Calculated properties

amorphous WO₃ with 4.1 OH/nm² (model of the native oxide on W), reaction O-H* + RuCp2 → O-Ru(C5H5)* + CpH (RuCp2 = bis(cyclopentadienyl)ruthenium), 1.46 nm² supercell by HSE06-D3(BJ)//r2SCAN+rVV10 (remark: not checked against measurements; one patch of a glass that a learned potential made) -> reaction energy (from the separated reactants to the adsorbed products) 0.02 eV
CH₃NCH₂(ads) → CH₃NCH(ads) + H(ads) on tetragonal MoSi₂(110) (Mo/Si termination) by rev-vdW-DF2 (remark: not checked against measurements) -> reaction energy (each species adsorbed separately) -0.08 eV
C₂H₆* → C₂H₅* + H* on Mo(321) by r2SCAN+rVV10//rev-vdW-DF2 (remark: not checked against measurements) -> reaction energy (each species adsorbed separately) -1.07 eV
reaction Ti(CH3NCH2)(N(CH3)2)3* → Ti(N(CH3)2)3* + CH3NCH2* on Al-terminated γ-TiAl(110) by optB88-vdW//rev-vdW-DF2 (remark: this method puts whole depositions too far uphill) -> reaction energy (each species adsorbed separately) -0.79 eV
vitreous GeO₂, reaction Ge-O + H2 → Ge-H + H-O of one molecule with one Ge-O bond, scission of a representative 1.75 Å bond, with 4 O around the attacked germanium and 2 Ge subtending 132° at the leaving oxygen by r2SCAN on r2SCAN+rVV10 geometries (remark: the same calculation in r2SCAN+rVV10 missed its lab check on reaction energies; a learned potential made the glass; reducing the cations instead may be far more favourable) -> reaction energy (from the free gas and the empty glass, negative if favourable) 0.51 eV
OSG network (SiCOH) of composition Si₂₇C₁₈O₄₅H₅₄ with 1.5 silicon atoms per CH3 group, reaction Si-CH3 + CH3OH → Si-OCH3 + CH4 of one molecule with one Si-CH3 bond, representative scissile bond of 1.83 Å, attacked Si center bearing 3 O and 1 C, departing C bearing 3 H and 1 Si, angled 108°, 111° and 113° from that bond by r2SCAN+rVV10 (remark: this method missed its lab check on reaction energies; the glass is a bond-switching model) -> reaction energy (from the free gas and the empty glass, with the by-product removed to the gas, negative if favourable) -1.25 eV
a-SiO₂ with 4.1 Si-CH₃ groups/nm², etch step (*O)3Si(CH3) + HF(g) + HF(g) → (*O)3SiF + CH4(g) + HF(g) (HF replacing CH3, with a second HF as the proton's relay), at the Si atom initially coordinated to three O at 1.62, 1.64 and 1.67 Å and one C at 1.85 Å, breaking the 1.85 Å bond, 1.45 nm² supercell by HSE06-D3(BJ)//r2SCAN+rVV10 (remark: not checked against measurements; may include the release of crowding strain; one patch of a glass that a learned potential made; one site of one small amorphous model) -> reaction energy (from the separated reactants to the separated products) -1.55 eV, reaction energy (from the separated reactants to the adsorbed products, before desorption) -1.96 eV, desorption energy of both gaseous products 0.41 eV
CH₃NCH₂* → CH₃NCH* + H* on Al/Ni-terminated NiAl(110) by rev-vdW-DF2 (remark: not checked against measurements) -> reaction energy (each species adsorbed separately) -0.13 eV
SiClF₂* dissociation to SiF₂* + Cl* on Si-terminated IrSi(011) (cell axes ordered b < a < c) by r2SCAN+rVV10//rev-vdW-DF2 (remark: not checked against measurements) -> reaction energy (each species adsorbed separately) -0.60 eV
F-covered Pt(111) (0.9 F atoms per nm² on the terrace), etch step *PtF3 + *F → PtF4(g) (the Pt is an adatom, and takes F from the terrace), 1.07 nm² surface cell by rev-vdW-DF2//r2SCAN+rVV10 (remark: not checked against measurements; its electronic state is in doubt) -> reaction energy (to the adsorbed products, before desorption) -0.06 eV
reaction Ir(acac)(CO)2* + H* → Ir(CO)2* + Hacac* on Ir(111), Hacac: acetylacetone (enol), acac: acetylacetonate by rev-vdW-DF2 (remark: this method puts whole depositions too far uphill) -> reaction energy (each species adsorbed separately) 0.46 eV
clean (0001) facet of α-Al₂O₃, etch step HCl(g) → Cl (on 1 Al) + H (on 1 O) (HCl splitting its H-Cl bond, starting over Al and O), 1.37 nm² surface cell by RPBE//r2SCAN+rVV10 (remark: not checked against measurements) -> reaction energy (from the separated reactants to the product) -1.81 eV